GaN, Sc–N defect pair (Sc_Ga–Nᵢ), charge +2, spin 1/2, about Cs symmetry, nucleus: Ga with 4 N at 1.94 to 1.96 Å, 3.57 Å from the atom with the most spin by DD-PBE0 on HSE06 geometries => quadrupole coupling eQVzz/h of ⁶⁹Ga -4.89 MHz, net spin on the atom (in its Voronoi cell) -0.001 electrons
beta-Ga₂O₃ (space group C2/m), Be–Be defect pair (BeGa–BeGa), charge -1, spin 1/2, on the Ga site with 4 O at a mean 1.84 Å and the Ga site with 4 O at a mean 1.84 Å, about Cs symmetry, nucleus: Ga with 4 O at 1.83 to 1.87 Å, 3.45 Å from the atom with the most spin, mean of 2 alike by DD-PBE0 on HSE06 geometries => quadrupole coupling eQVzz/h of ⁶⁹Ga 18.5 MHz, net spin on the atom (in its Voronoi cell) -0.001 electrons